InAl3NSb3 (space group R3m) / HSE (remark: doubtful: the cell is unstable against strain in DFT) / Hill-averaged shear modulus GH 16.95 GPa / VRH Young's modulus 46.86 GPa / elastic stiffness c11 97.74 GPa / elastic stiffness c12 62.73 GPa / elastic stiffness c13 44.52 GPa / elastic stiffness c33 98.73 GPa
ordered In0.4Ga0.4Al0.2As (space group Imm2) / PET-OMAD-S (machine-learned potential) / lowest zone-centre optic mode frequency (negative when imaginary) 45.41 cm^-1
Y3Ir2CuAl3 (space group P-62m) / r²SCAN / electronic density of states near the Fermi level (within about 0.2 eV) 0.485 states/eV per atom
Ti4Mg3 (space group P6/mmm) / DFT-LDA / formation energy 0.33 eV/atom
Hf2WAu (space group P4/mmm) / GGA-PBEsol (remark: without LO-TO splitting) / highest optical phonon frequency at Γ 165 cm^-1
Li5AgSb2O8 (space group P-4) / HSE / volume per atom 12.0 Å³ per atom
Cu8Co (space group I4/mmm) / GGA-PBEsol / formation energy 0.08 eV/atom
NaLaSSe (space group R3m) / r²SCAN / calculated energy band gap 2.72 eV
Pt2Ni2CuRu3 (space group Fmmm), ε_biax = +1% in the (001) plane / GGA-PBEsol / lowest zone-centre optic mode frequency (negative when imaginary) 70.71 cm^-1
WZ InAs / MACE-MPA-0 (machine-learned potential) / max. Γ phonon freq. (computed cell) 215.5 cm^-1
Mg3BN3 (space group P4/mmm), +2.4% uniaxial strain along [001], other dimensions held / HSE / calculated min. direct gap 1.648 eV
V6AgNi (space group Pm-3) / GGA-PBEsol / formation energy 0.06 eV/atom
GaInAs2 (space group R-3m) / r²SCAN / ρλ figure of merit for basal-plane transport 8.526 10⁻¹⁶ Ω m² / ρλ figure of merit for c-axis transport 9.014 10⁻¹⁶ Ω m²
Ti2WZn (space group Fm-3m) / rev-vdW-DF2 / electronic density of states near the Fermi level (within about 0.2 eV) 0.982 states/eV per atom / ⟨vF⟩ 3.006 10⁵ m/s
HgRhNiIn (space group F-43m) / GGA-PBEsol / electronic density of states near the Fermi level (within about 0.2 eV) 0.627 states/eV per atom / ⟨vF⟩ 4.581 10⁵ m/s / elastic stiffness c11 148.3 GPa / elastic stiffness c12 165.9 GPa / elastic stiffness c44 73.64 GPa
Pb2HgSn3Se6 (space group C2/m), -3% uniaxial strain along [010] / GGA-PBEsol / volume per atom 26.2 Å³ per atom